First-principles data

Q: What does r2SCAN+rVV10 give for initially bare (111)-oriented Cu$_2$O after a surface uptake of 2.4 × 10¹⁴ HBr/cm² (A = 1.24 nm² per surface cell) (remark: a rebuilt layer, which a real surface needn't reach; from a provisional projection)?
A: The mean H-O ICOHP (added H bonded to 1 O) is -9.24 eV and the mean H-O bond order ICOBI (added H bonded to 1 O) is 0.75.